{"formula": "NaMnAs", "sg": "P4/nmm", "case": "+6.75% shear strain between [110] and [001]", "xc": "MACE-MPA-0 (machine-learned potential)", "remark": "doubtful: it relaxed to a cell whose proportions differ from the given one's by over 8%", "energy relative to the unstrained cell [meV/atom]": 6.474, "shear stress [GPa]": 1.601}